First-principles data

PET-OMat-S (machine-learned potential) run on Zn5S4Se (I-4m2, #119), +1.2% biaxial strain parallel to (001) finished: volume = 21 Å³/atom